Computed values

monoclinic YCe2Li3Se6 (C2/m, monoclinic) by DFT (r2SCAN) => formation energy from the elements -1.94 eV/atom